DFT results

Calculations on rhombohedral NOSc2 (space group No. 166) (rich: Sc) with r2SCAN yield a surface energy of the most stable facet and termination in the Sc-rich limit of 1.39 J/m².

Calculations on orthorhombic Al17C18CoZr36 (space group No. 38) with r2SCAN yield an E_f of -0.7 eV atom⁻¹.

Calculations on Th3SiC (space group Cmcm) with r2SCAN yield a mass per unit volume of 10.11 g/cm^3, an energy of cohesion of 6.50 eV atom⁻¹ and a N(EF) of 0.64 per eV per atom.

Calculations on a neutral N vacancy in NaCa3Hf4N8 (space group R-3m) (N-rich) with r2SCAN yield a ΔEf of -0.3 eV.

Calculations on HfTi3Sn8O16 (space group C222) with r2SCAN yield a weighted surface energy γ̄ (Wulff shape) of 0.37 J/m², an area fraction of the dominant facet family in the Wulff shape of 32 %, an equilibrium crystal shape (ECS) flatness of 1.04, an equilibrium crystal shape (ECS) elongation of 2.92, a sphericity (Wulff construction) of 0.81 and an energy of formation of a 5 nm nanocrystal of -2.183 eV atom⁻¹.

Calculations on orthorhombic Ac5Si4 (space group No. 62) with r2SCAN yield a mass per unit volume of 7.22 g/cm^3, an energy relative to competing phases of 11 meV atom⁻¹, an energy of cohesion of 4.68 eV atom⁻¹ and a N(EF) of 0.33 per eV per atom.

With r2SCAN, we obtain for tetragonal Ge2Ni4Sc (space group No. 136) a compression modulus of 166 GPa.

With HSE06, we obtain for tetragonal CaCu2O4 (space group No. 128) a calculated bandgap energy of 2.8 eV.

Calculations on La8O8NS2F (space group P2/m) with HSE06 yield a calculated Eg (with SOC) of 3.25 eV.

Calculations on a (110)-oriented surface of orthorhombic BeI4Pd (space group No. 72) with r2SCAN yield an ionization potential (IP) of 6.2 eV.

Calculations on monoclinic AgKO14Sc2V4 (space group No. 3) with HSE06 yield an E_f of -2.6 eV atom⁻¹.

With r2SCAN, we obtain for Zr2Fe3Ni (space group Pmma) (remark: the magnetic order is undecided) a magnetic moment of 1.0 μ_B/atom.

With r2SCAN, we obtain for monoclinic Er3S6Sm (space group No. 11) (remark: 4f moments left out) a magnetic moment of 0.0 μ_B/atom.

With HSE06, we obtain for orthorhombic Al8F48InNa6Rb17 (space group No. 71) a calculated bandgap energy of 5.5 eV.

With r2SCAN, we obtain for TaO(AsO4) (space group Cmc21) an atomic volume of 16 Å3/atom.

Calculations on orthorhombic CO3Pd (space group No. 62) with r2SCAN+rVV10 yield a magnetic moment of 0.0 μ_B/atom.

Calculations on Mg2Zr3Sb3 (space group P63/mcm) (face: (0 0 1)) with r2SCAN+rVV10, with faces that a learned potential relaxed and DFT didn't yield a formation energy of a 5 nm nanoparticle from MLIP-relaxed slabs (no DFT relaxation) of -0.333 eV atom⁻¹.

Calculations on orthorhombic SbSc3Te2 (space group No. 71) with r2SCAN+rVV10 (remark: 94% if the elements aren't told apart) yield an area fraction of the dominant facet family in the Wulff shape of 60 %.

With r2SCAN+rVV10, we obtain for tetragonal As16Cu2MoSn7Zn6 (space group No. 81) an E_f of -0.1 eV atom⁻¹.

Calculations on the (110) surface of HfOs (space group Pm-3m) with r2SCAN yield an electron work function of 4.5 eV.

With r2SCAN, we obtain for orthorhombic Al2InN3 (space group No. 36) an E_f of -1.1 eV atom⁻¹.

Calculations on a (10-14)-oriented surface of trigonal Cu2I4Mg (space group No. 164) with r2SCAN+rVV10 yield a surface energy γ of 0.2 J/m².

With a search for surface states (r2SCAN), we obtain for tetragonal CdGeN2 (space group No. 122) (remark: may differ on a face or cut of like energy) a calculated total in-gap energy width of surface states of 0.16 eV, a calculated extent of occupied surface states into the band gap of 0.16 eV and a calculated in-gap extent of unoccupied surface states below the bulk CBM of 0.00 eV.

Calculations on rhombohedral NSc2Se (space group No. 166) with r2SCAN yield a modulus of elasticity in shear of 94 GPa and a Young's modulus E of 228 GPa.